[PBEsol+DMFT] RbVCl3 (P63/mmc), on the lattice of CsVCl3: calculated energy gap = 3.07 eV
[r²SCAN+D3(BJ)-ATM] Na3HF2 (No. 71): static k value = 5.4